First-principles data

Formula, Space group, System, Method, Remark, Formation energy [eV]
Y5S6, No. 12, "neutral Y vacancy (site 3 of 3), 33-atom cell, S-rich growth conditions", PBEsol, -, -2.08
Ba3LaSn2O9, P-3m1, "neutral La-on-Ba antisite (site 2 of 2), 30-atom cell, from the pure elements", r²SCAN, -, -2.54
ZrGe2Si3N8, Cc, "neutral Si-on-Ge antisite (site 2 of 2), 28-atom cell, from the pure elements", r2SCAN+D3(BJ)-ATM, -, -2.64
InAlB2P4, Pmm2, "neutral Al-on-P antisite (site 2 of 3), 32-atom cell, from the pure elements", HSE06, doubtful: it includes the strain energy of another functional's geometry, 1.30